First-principles data

compound	symmetry	case	method	remark	result
InGaZnO4	P2/m	P on O's site, with its cations ordered, on the O site with 2 Ga + 2 Zn neighbours at a mean 2.03 Å, net spin 1 μB at charge +2 and 0 μB at charge +1	HISS	one charge is never the lowest (negative U); such values missed their lab check	photoluminescence linewidth at 0 K for recombination of a conduction-band electron with the defect in charge state +2 0.48 eV; emission bandwidth at 0 K for hole capture by a center of charge +1 0.44 eV
gas-phase reaction Fe(cod)(CO)3 → Fe(cod)(CO)2 + CO	-	cod: 1,5-cyclooctadiene	a collision-limit estimate on ωB97M(2)//PBE0-D3(BJ)	not checked against measurements; far from the other functionals	upper-limit estimate of log10(k_∞ / s⁻¹) at T = 200 °C -11.6; upper-limit estimate of log10(k_∞ / s⁻¹) at T = 300 °C -6.3; upper-limit estimate of log10(k_∞ / s⁻¹) at T = 400 °C -2.6
an isolated pair of neutral Al and Hg atoms	-	lowest electronic state found, classical scattering by the repulsive part of the potential, by centre-of-mass energy	scalar-relativistic ωB97M-V	not checked against measurements	elastic momentum-transfer cross section Q_m at 100 eV 4.10 Å²; elastic momentum-transfer cross section Q_m at 300 eV 2.52 Å²; elastic momentum-transfer cross section Q_m at 1000 eV 1.30 Å²; elastic momentum-transfer cross section Q_m at 3000 eV 0.652 Å²
freestanding corundum-type Al₂O₃ (α phase, R3̄c) nanosheet with (0001) faces and a thickness of 8 cation layers	-	Miller indices refer to a 4.8 × 4.8 × 13.0 Å cell, 1 O per 20 Å² cell on each surface replaced by 2 Cl each	r2SCAN+rVV10	not checked against measurements	γ_surf (mean of both faces, relative to the crystal and free HCl and H2O at 0 K) 1.69 J/m²; energy relative to the bulk α (corundum, R-3c) phase and free HCl and H2O at 0 K 257.4 meV per cation; reaction energy relative to the bare film per O replaced by 2 Cl, consuming HCl and releasing H₂O (negative if favorable) -0.563 eV; magnitude of the vacuum-level offset between the two faces 0.00 eV; ionisation energy minus that of the adsorbate-free film (taken from the bulk valence band edge, mean of both sides) 3.28 eV
gas-phase reaction CH3CH2OH + Si(NH2)4 → NH3 + Si(NH2)3(OCH2CH3)	-	second reactant: a molecular model of an amino group; surface modeled: silicon nitride	transition-state theory with Eckart tunneling on r2SCAN-D4//ωB97X-D3(BJ)	not checked against measurements	log10(k_∞/cm³ molecule⁻¹ s⁻¹) at 100 °C -22.2; log10(k_∞/cm³ molecule⁻¹ s⁻¹) at 200 °C -20.6; log10(k_∞/cm³ molecule⁻¹ s⁻¹) at 300 °C -19.6; log10(k_∞/cm³ molecule⁻¹ s⁻¹) at 400 °C -18.9
a-InGaZnO (In:Ga:Zn = 2:1:1)	-	In atom (bonded to 6 O; 3.14 Å from the defect) at interstitial H (charge -1; as a hydroxyl; nearest metals Ga at 2.4 Å, In at 2.7 Å, In at 2.9 Å, Zn at 2.9 Å and In at 3.1 Å)	DFT (r2SCAN)	such values missed their lab check, which had only other elements; a learned potential made the glass; the structure isn't a minimum in HSE06; it may ionize in a larger cell; metals trap two of the electrons, and in HSE06 such forms are almost never as stable as charge +1; includes a lasting rearrangement of the glass	¹¹⁵In quadrupolar coupling constant C_Q 227 MHz; EFG asymmetry parameter η 0.73
the reaction CH3NCH* → CH3* + HCN* on Si/Ti-terminated Ti5Si3(0001)	-	-	harmonic transition-state theory on rev-vdW-DF2	this method missed its lab check on barriers; the program warned about an electronic state	log10 k_f(200 °C) in s⁻¹ 3.2; log10 k_f(300 °C) in s⁻¹ 5.1; log10 k_f(400 °C) in s⁻¹ 6.5; log10(k_rev/s⁻¹) at 300 °C, per site at unit coverages -11.1
gaseous Ru(CO)4(NMe3)⁻	-	doublet, in loosely held pieces, anion of: tetracarbonyl(trimethylamine)ruthenium	ωB97X-D3(BJ)	-	zero-point vibrational energy (ZPVE) 4.175 eV